orthorhombic ordered Hf0.5Ti0.5Ge (space group Amm2, orthorhombic), (010) surface, 3.8-Å-thick slab
functional: GGA-PBEsol
mean distance to the nearest neighbour: 2.664 Å
distance between the film's outermost nuclei: 2.241 Å
shortest distance between two atoms: 2.624 Å

orthorhombic Li-Mg-Ag compound Li3Mg3Ag2 (space group Amm2, orthorhombic), Cd_Li center (site 1 of 2), on 1 of 12 sublattice sites
functional: GGA-PBEsol
lattice constant a: 4.804 Å
lattice constant b: 5.864 Å
lattice constant c: 10.26 Å
mean distance from the doped site to its 12 nearest neighbours: 2.951 Å
change in volume per atom: 0.226 %

tetragonal tungsten disilicide, Nb_W center, -0.5% (001) epitaxial strain, dopant fraction 1/9
functional: GGA-PBEsol
density of states within about 0.4 eV of the Fermi level: 0.173 states/eV per atom

orthorhombic ordered Al0.25In0.75As0.5Sb0.5 (space group Fmm2, orthorhombic)
functional: DFT-LDA
formation energy: -0.2 eV per atom

Zr3CN (space group R3c)
functional: optB88-vdW
density of states within about 0.4 eV of the Fermi level: 0.630 states/eV per atom

monoclinic C1 Ge3 Si3 Sn1 (space group Cm, monoclinic), (010) surface, 11.4-Å-thick slab
functional: HSE
calculated band gap: 0.0 eV

rhombohedral Bi2 Ge1 Te4 (space group R3m, rhombohedral)
functional: r2SCAN+rVV10
remark: doubtful: it includes the strain energy of another functional's geometry
formation energy: -0.2 eV per atom
lab value: Bi2 Ge1 Te4 (R-3m): formation enthalpy = -114 kJ/mol

hexagonal NbC (niobium carbide) (space group P63/mmc, hexagonal), (0001) surface, 6.7-Å-thick slab
functional: revPBE
density of states within about 0.2 eV of the Fermi level: 0.319 states/eV per atom

Pd2Te2SeS (space group P3m1), I substituting for Se (site 2 of 2), 1 in 6
functional: r2SCAN+rVV10
substitution energy: 0.2 eV

orthorhombic ordered Hf0.5Zr0.5TiN (space group Cmmm, orthorhombic), (100) surface, 3.5-Å-thick slab
functional: r²SCAN
density of states within about 0.2 eV of the Fermi level: 0.762 states/eV per atom

monoclinic ordered Mg0.8Zn0.2O (space group C2/m, monoclinic)
functional: mBJ
calculated widest gap near the Fermi level: 5.408 eV
calculated gap between filled and empty levels: 5.408 eV

tetragonal Na-Sn compound NaSn5 (space group P-421m, tetragonal), Cd_Na center, on 1 of 4 sublattice sites
functional: r²SCAN
density of states within about 0.4 eV of the Fermi level: 0.251 states/eV per atom